Calculated properties

full-Heusler VFe$_2$Al (-4.5% uniaxial strain along [001]) was studied in PBE (remark: doubtful), where its DOS within ~0.2 eV of E$_F$ equals 0.123 states/eV per atom.